HSE predicts that the (11-20) surface of Y3AuZn2 (P-3m1) (7.5 Å film) has a work function of 3.63 eV. r2SCAN+rVV10 predicts that the (10-11) surface of VNi6Ge6 (P6/mmm) (7.5 Å film) has a work function of 4.88 eV. optB88-vdW gives the (010) surface of Ti2VN3 (P21/m) (4.4 Å film) a work function of 3.53 eV. r²SCAN gives a (10-10)-oriented surface of VCaGe3 (P6_3/mmc) (10.6 Å film) a work function of 4.12 eV. HSE gives a (11-20)-oriented surface of Ga2Zn2LaCa2 (R-3m) (4.4 Å film) a work function of 3.05 eV. LDA predicts that an ultrathin sheet of ReMoS3Te (Pm) (3 layers) (remark: doubtful) has a work function of 4.09 eV. HSE predicts that a (010)-oriented surface of ordered W0.5Mo0.5Ge0.5Si1.5 (Cmcm) (7.9 Å film) has a work function of 4.55 eV. GGA-PBEsol gives the (010) surface of La2PdIn2 (C2/m) (4.0 Å film) a work function of 3.46 eV.